a-InGaZnO4 (cooling rate 3 K/ps), Zn atom (bonded to 4 O; 3.66 Å from the defect) at an O vacancy (charge +2; the missing O was bonded to 1 In and 2 Ga; nearest metals Ga at 2.4 Å, Zn at 2.7 Å, Ga at 2.7 Å, In at 2.8 Å and Zn at 2.8 Å) | HSE06 on r2SCAN geometries (remark: such values missed their lab check; a learned potential made the glass) | ⁶⁷Zn quadrupole coupling constant (C_Q): 22.2 MHz